C11H12O5 (space group Cc)
functional: r2SCAN+rVV10
average net Bader charge per C atom: 0.45 e
average net Bader charge per H atom: 0.08 e
average net Bader charge per O atom: -1.17 e

C3H10CdCl3N (space group Pnma)
functional: r2SCAN+rVV10
average net Bader charge per N atom: -1.09 e
average net Bader charge per H atom: 0.12 e
average net Bader charge per Cd atom: 1.21 e
average net Bader charge per C atom: 0.24 e
average net Bader charge per Cl atom: -0.68 e

Ca4MgAl2 (space group R-3m)
functional: r²SCAN
average net Bader charge per Ca atom: 1.25 e
average net Bader charge per Mg atom: 0.34 e
average net Bader charge per Al atom: -2.66 e

K2H2P2O6·H2O (space group P21/c)
functional: r²SCAN
average net Bader charge per K atom: 0.89 e
average net Bader charge per H atom: 0.64 e
average net Bader charge per P atom: 3.02 e
average net Bader charge per O atom: -1.49 e

H3PO4 (space group P21/c)
functional: r2SCAN+rVV10
average net Bader charge per H atom: 0.68 e
average net Bader charge per P atom: 3.89 e
average net Bader charge per O atom: -1.48 e

MgInGaSn (space group F-43m)
functional: r²SCAN
average net Bader charge per Mg atom: 1.42 e
average net Bader charge per In atom: -0.44 e
average net Bader charge per Ga atom: -0.12 e
average net Bader charge per Sn atom: -0.85 e

Co3Ni2Ir6 (space group P-1)
functional: r²SCAN
average net Bader charge per Co atom: 0.47 e
average net Bader charge per Ni atom: 0.20 e
average net Bader charge per Ir atom: -0.30 e

Tl3AcOs2O9 (space group P-3m1)
functional: r²SCAN
average net Bader charge per Tl atom: 0.81 e
average net Bader charge per Ac atom: 2.29 e
average net Bader charge per Os atom: 2.50 e
average net Bader charge per O atom: -1.08 e

LaMnOSe2 (space group C2/m)
functional: r²SCAN
average net Bader charge per La atom: 2.01 e
average net Bader charge per Mn atom: 1.29 e
average net Bader charge per O atom: -1.32 e
average net Bader charge per Se atom: -0.99 e

double perovskite Sr2CaUO6
functional: r²SCAN
average net Bader charge per Sr atom: 1.62 e
average net Bader charge per Ca atom: 1.58 e
average net Bader charge per U atom: 2.92 e
average net Bader charge per O atom: -1.29 e

CsMgFe2I8 (space group P1)
functional: r2SCAN+U+rVV10
average net Bader charge per Cs atom: 0.85 e
average net Bader charge per Mg atom: 1.67 e
average net Bader charge per Fe atom: 1.08 e
average net Bader charge per I atom: -0.59 e

Sr2CuAgSb2 (space group P-6m2)
functional: r2SCAN+rVV10
average net Bader charge per Sr atom: 1.43 e
average net Bader charge per Cu atom: -0.22 e
average net Bader charge per Ag atom: -0.43 e
average net Bader charge per Sb atom: -1.10 e